First-principles data

the AsNb2P(1 0 0) surface (space group Imm2, orthorhombic) (10.2 Å slab) was studied in PBE, where its work function equals 4.57 eV.

Within PBEsol, a (110) film of MgAg2La (about 10 Å thick (on the ordered crystal's own axes), with Ca for the outermost La) is found to have a density of states within about 0.2 eV of the Fermi level of 0.586 states/eV per atom.

Within PBE, an In substitutional on Y in YF3 (yttrium fluoride) (space group Pm-3m, cubic) (1-in-8 replacement) (remark: doubtful: it includes the strain energy of another functional's geometry) is found to have a substitution energy of 6.59 eV.

Within WC, the (1 0 0) facet of Ir-Ni-Ga-Bi compound IrNiGaBi (space group Pmn21, orthorhombic) (7.8 Å slab) is found to have a density of states within about 0.2 eV of the Fermi level of 0.547 states/eV per atom.